electron-impact cracking of GeHFCl2 gas to GeHFCl⁺ + Cl + 2e⁻ | B2GP-PLYP-D3(BJ)//ωB97X-D3(BJ) (remark: not checked against measurements) | thermochemical threshold at 0 K 12.50 eV
gas-phase dissociative ionization e⁻ + CuCp(C2H4) → CuCp + C2H4⁺ + 2 e⁻ | ωB97M-V//ωB97X-D3(BJ) (remark: not checked against measurements) | thermochemical threshold at 0 K 11.86 eV
reaction Rh(NH2)(OAc)2(g) + e⁻ → Rh(OAc)2⁻(g) + NH2(g) | r2SCAN-D4//ωB97X-D3(BJ) (remark: not checked against measurements) | thermochemical threshold at 0 K 0.58 eV
the gas-phase dissociative electron attachment e⁻ + MgH(OMe) → MgH⁻ + OCH3 | r2SCAN-D4//ωB97X-D3(BJ) (remark: not checked against measurements) | thermochemical threshold at 0 K 3.16 eV
the gas-phase dissociative electron attachment e⁻ + SiF2I2 → SiF2I⁻ + I | CCSD(T)//ωB97X-D3(BJ) (remark: not checked against measurements) | thermochemical threshold at 0 K 0.27 eV
dissociative electron attachment to gas-phase IrHCl yielding Cl⁻ and IrH | r2SCAN-D4//ωB97X-D3(BJ) (remark: not checked against measurements) | thermochemical threshold at 0 K -0.09 eV
dissociative ionization of gaseous CI by electron impact to form C⁺ + I + 2 e⁻ | CCSD(T)//ωB97X-D3(BJ) (remark: not checked against measurements) | thermochemical threshold at 0 K 13.84 eV
gas-phase dissociative ionization e⁻ + AlH2(SiMe3) → AlH(SiMe3)⁺ + H + 2 e⁻ | r2SCAN-D4//ωB97X-D3(BJ) (remark: not checked against measurements) | thermochemical threshold at 0 K 9.48 eV
electron-impact ion-pair formation from gas-phase WH2F giving rearranged WH2⁺ and F⁻ | CCSD(T)//ωB97X-D3(BJ) (remark: not checked against measurements) | thermochemical threshold at 0 K 10.64 eV
gas-phase dissociative ionization e⁻ + RuMeCl3 → RuCl3⁺ + CH3 + 2 e⁻ | r2SCAN-D4//ωB97X-D3(BJ) (remark: not checked against measurements; a ground state's spin is unsure) | thermochemical threshold at 0 K 11.18 eV
gas-phase reaction e + HfF3(OH) → HfF2(OH) + F⁺ + 2e | ωB97M-V//ωB97X-D3(BJ) (remark: not checked against measurements) | thermochemical threshold at 0 K 24.38 eV
gas-phase dissociative ionization e⁻ + GaMe(O2CH) → Ga(O2CH) + CH3⁺ + 2 e⁻ | PBE0-D3(BJ)//ωB97X-D3(BJ) (remark: not checked against measurements) | thermochemical threshold at 0 K 11.07 eV
OH⁻ + GeCl3 fragmentation channel in DEA to gaseous GeCl3(OH) | ωB97M-V//ωB97X-D3(BJ) (remark: not checked against measurements) | thermochemical threshold at 0 K 2.41 eV
the gas-phase dissociative ionization e⁻ + SnH2(OH2) → SnH(OH2)⁺ + H + 2 e⁻ | ωB97M-V//ωB97X-D3(BJ) (remark: not checked against measurements) | thermochemical threshold at 0 K 8.94 eV
gas-phase dissociative ionization e⁻ + ZnMe(hfac) → Zn(hfac) + CH3⁺ + 2 e⁻, hfac: hexafluoroacetylacetonato | B2GP-PLYP-D3(BJ)//ωB97X-D3(BJ) (remark: not checked against measurements) | thermochemical threshold at 0 K 12.86 eV
the gas-phase dissociative ionization e⁻ + SiMe2F(NHSiMe3) → SiMeF(NHSiMe3)⁺ + CH3 + 2 e⁻ | r2SCAN-D4//ωB97X-D3(BJ) (remark: not checked against measurements) | thermochemical threshold at 0 K 9.82 eV